First-principles data

1. Bi$_{6}$O$_{4}$S$_{5}$ [I4/mmm]: r2SCAN+rVV10 average volume per atom 20.3 Å3/atom
2. Ba$_{2}$PbO$_{3}$ [P321]: HSE06 hybrid DFT calculated bandgap 3.36 eV
3. YNiAsO [P4/nmm]: r2SCAN meta-GGA transport spin polarization (negative if minority spins dominate) 0.0 %, minimum plasma frequency over all directions 0.56 eV, highest Drude plasma frequency along any direction 5.00 eV, ρλ 15.4 10⁻¹⁶ Ω m², best-axis ρλ product 10.3 10⁻¹⁶ Ω m², highest ρλ among the transport axes 799.0 10⁻¹⁶ Ω m²
4. V$_{2}$O$_{5}$ [Pmc2$_{1}$]: r2SCAN meta-GGA largest e$_{33}$ over all crystal orientations 0.71 C m⁻², d$_{33}$,max 34.3 pC/N, highest longitudinal piezoelectric g constant 225.7 mV m/N, maximum shear-mode piezoelectric charge coefficient 37.6 pC/N, piezoelectric d coefficient for hydrostatic loading 15.2 pC/N, highest piezoelectric coupling k² for thickness-longitudinal vibration 11.7 %
5. NaMoO$_{3}$F [Pc]: HSE06 hybrid DFT magnetization M 0.00 μB/atom
6. KI$_{5}$O$_{13}$ [P1]: G0W0 with spin-orbit coupling calculated bandgap 4.79 eV
7. ZnSnS2 [Pnma]: HSE06 hybrid DFT calculated minimum direct band gap 2.69 eV, calculated E$_{gap}$ with SO coupling 2.21 eV
8. CaCd$_{2}$P$_{2}$ [P$\bar{3}$m1]: r2SCAN meta-GGA electronic dielectric constant 9.92, lowest optical phonon frequency ω$_{opt}$(Γ) 77 cm^-1, maximum phonon frequency ω$_{max}$ at Γ (with NAC) 309 cm^-1, average frequency of the IR-active modes 193 cm^-1
9. SnWO$_{4}$ [Cc]: HSE06 hybrid DFT calculated bandgap 1.71 eV [measured: SnWO4 (β (cubic), P213): band gap 2.7 eV (direct, approximate)]
10. CaHgOBr$_{2}$ [P2$_{1}$/m]: r2SCAN+rVV10 magnetization M 0.00 μB/atom
11. TlBiO$_{2}$ [P2]: HSE06 hybrid DFT calculated minimum direct band gap 2.56 eV, crystallographic density D$_{x}$ 8.39 g/cm³, energy above the convex hull of competing phases 27 meV per atom
12. (NF$_{3}$)(BrF$_{5}$) [Cmc2$_{1}$]: r2SCAN+D4 average volume per atom 14.4 Å3/atom
13. Sc2GeS [I41/amd]: r2SCAN meta-GGA electron-phonon resistivity at 300 K 25.4 uOhm cm
14. ZnSbAs [Pna21]: r2SCAN+D4 calculated minimum direct band gap 1.05 eV
15. ThV$_{2}$O$_{6}$(SeO$_{3}$) [Pbcm]: r2SCAN, of the electrons alone, at long wavelengths index of refraction (n) 2.110, birefringence magnitude 0.089
16. TaAs$_{2}$S$_{2}$ [R3m]: isotropic Eliashberg theory in PBEsol superconducting critical temperature T$_{c}$ from the isotropic Eliashberg equations 5.5 K
17. CsBeI$_{3}$ [Immm], start: r²SCAN: G0W0@r2SCAN lowest direct r2SCAN+G0W0 bandgap 6.37 eV, G₀W₀/r²SCAN gap difference E$_{g}$(direct) − E$_{g}$(fundamental) 0.00 eV
18. Sr$_{4}$Ni$_{4}$Ge [P3m1]: r2SCAN meta-GGA formation enthalpy -0.20 eV per atom
19. AlB2-type MgB$_{2}$: r2SCAN meta-GGA energy width of the hyperbolic regime 0.00 eV, chroma √(a*² + b*²) 20, perceptual lightness L* 78, a* 6, b* color value (+ yellow, − blue) 19, plasma energy (minimum over polarisation directions) 6.74 eV
20. PbDyBiS$_{4}$ [Pnma]: r2SCAN meta-GGA average volume per atom 25.5 Å3/atom
21. HfTiOs2 [Fm-3m]: phonons alone in PBEsol, at 300 K, with spin-orbit coupling electron-phonon resistivity at 300 K (SOC included) 6.55 uOhm cm, electron mean free path at 300 K including spin-orbit coupling 66.5 nm
22. Ba$_{2}$TiPoO$_{6}$ [R$\bar{3}$]: a calculation of effective masses (r2SCAN on HSE06's structure, without spin-orbit coupling) smallest principal effective mass of holes 0.42 m₀, hole effective mass in the heaviest direction 0.43 m₀, vertical energy spacing from the valence band edge to the next band below 1.68 eV, smallest splitting between the lowest and next conduction bands near the conduction band minimum 0.07 eV, smallest energy separation to the next band among states near the valence band maximum 1.49 eV
23. KNbSe$_{2}$ [P6$_{3}$/mmc]: r2SCAN+rVV10 crystallographic density D$_{x}$ 5.33 g/cm³, energy above the convex hull of competing phases 7 meV per atom, E$_{coh}$ 4.47 eV per atom
24. CaThAs$_{2}$ [R$\bar{3}$m]: r2SCAN+rVV10 crystallographic density D$_{x}$ 6.43 g/cm³, energy above the convex hull of competing phases -54 meV per atom, E$_{coh}$ 5.27 eV per atom